When Na migration by the vacancy mechanism in RhAl (space group Pm-3m) (on Al's site, paired with a vacancy of Al) is calculated with DFT (r2SCAN) (remark: not checked against measurements), the vacancy–solute binding energy, positive for attraction is -0.20 eV.